DFT results

Crystal  Space group  Method  Volume [Å³/atom]
Mn3O12Ti2V3  P1, no. 1  r2SCAN+rVV10  10.3
Fe6P4Sc  P-6m2, no. 187  DFT (r2SCAN)  12.0